Formula	Symmetry	Theory	Result
BaBiAuSe3	P21/m	r2SCAN+rVV10	hole effective mass along the b axis 0.41 m_e; m*h,a 4.9 m_e
CaCrNpO6	C2/c	r2SCAN	hole effective mass mh* at 24° from [100] 2.9 m_e; hole effective mass along the b axis 3.1 m_e; hole effective mass along a direction 3° from [101] 4.8 m_e
LaGa2Br5	C2/c	r2SCAN+rVV10	hole effective mass along a direction 10° from [10−1] 0.52 m_e; hole effective mass along the b axis 2.7 m_e; m* of holes at 20° from the normal to (001) 3.4 m_e
ScNpO3	Pnma	r2SCAN	effective hole mass along the crystallographic c axis 26 m_e; hole effective mass along the b axis 29 m_e; m*h,a 33 m_e